Calculated properties

model SiOCH: methylated a-SiO<sub>2</sub>, 2.8 Si-CH<sub>3</sub> nm⁻², 1.4 OH nm⁻², (1,3-cyclohexadiene)(p-cymene)ruthenium adsorbed on a full inhibitor layer of bis(dimethylamino)dimethylsilane (bound by SiMe2(NMe2)2 + H* → SiC4H12N* + C2H7N; 0.7 per nm²), 1.45 nm² cell; ωB97M-V//r2SCAN+rVV10 (remark: not checked against measurements; one patch of a glass that a learned potential made; the slab may have a lower form); molecular adsorption energy, E(surface + molecule) − E(surface) − E(molecule): -0.98 eV